DFT results

## NH4LiPO3F (P21/c)
r²SCAN+rVV10 results
phosphorus 3p occupation number per atom: 1.1
barycentre of the filled part of the P 3p band referenced to the valence band edge Ev: -4.45 eV
oxygen 2p occupation number per atom: 5.1
barycentre of the filled part of the O 2p band referenced to the valence band edge Ev: -2.06 eV
nitrogen 2p occupation number per atom: 4.2
barycentre of the filled part of the N 2p band referenced to the valence band edge Ev: -6.68 eV

## Li4TiF7 (#44)
r²SCAN+U results
titanium 3d occupation number per atom: 1.9
barycentre of the filled part of the Ti 3d band referenced to the valence band edge Ev: -3.57 eV
fluorine 2p occupation number per atom: 5.7
barycentre of the filled part of the F 2p band referenced to the valence band edge Ev: -5.58 eV

## rock-salt EuSe (Fm-3m)
r²SCAN+rVV10 results
europium 5d occupation number per atom: 1.4
europium 4f occupation number per atom: 6.9
occupied Eu 4f band centre relative to EF: -0.32 eV
selenium 4p occupation number per atom: 4.6
occupied Se 4p band centre relative to EF: -3.73 eV

## CmSiBO5 (#144)
DFT-r2SCAN results
Cm 6d orbital occupancy per atom: 1.1
centroid of the occupied Cm 6d PDOS (VBM set to zero): -3.43 eV
Cm 5f orbital occupancy per atom: 7.1
centroid of the occupied Cm 5f PDOS (VBM set to zero): -0.78 eV
silicon 3p occupation number per atom: 0.9
barycentre of the filled part of the Si 3p band referenced to the valence band edge Ev: -4.71 eV

## Ba2BiSbTe5 (Cmc21)
r²SCAN+rVV10 results
barium 5p occupation number per atom: 6.0
occupied Ba 5p band centre relative to EF: -14.18 eV
bismuth 6s occupation number per atom: 2.0
occupied Bi 6s band centre relative to EF: -11.77 eV
bismuth 6p occupation number per atom: 2.5
antimony 5s occupation number per atom: 1.9

## Fe2RuSi (F-43m)
DFT-r2SCAN results
iron 3d occupation number per atom: 6.8
occupied Fe 3d band centre relative to EF: -2.62 eV
ruthenium 4d occupation number per atom: 7.6
occupied Ru 4d band centre relative to EF: -3.10 eV
silicon 3p occupation number per atom: 3.0
occupied Si 3p band centre relative to EF: -4.71 eV

## Cs3GdV2O8 (#164)
DFT-r2SCAN results
vanadium 3d occupation number per atom: 3.0
barycentre of the filled part of the V 3d band referenced to the valence band edge Ev: -2.67 eV
oxygen 2p occupation number per atom: 4.9
barycentre of the filled part of the O 2p band referenced to the valence band edge Ev: -1.60 eV

## Sc2Zn3In3 (#6)
DFT-r2SCAN results
indium 5p occupation number per atom: 2.7
occupied In 5p band centre relative to EF: -3.28 eV